| Formula | Case | Theory | Remark | ΔE_mix vs. isostructural 2D FeS and 2D NiS [meV per atom] |
|---|---|---|---|---|
| Fe3NiS4 | sheet | PET-OMat-S (machine-learned potential) | doubtful: the cell and its end members may not have kept one structure | -33.28 |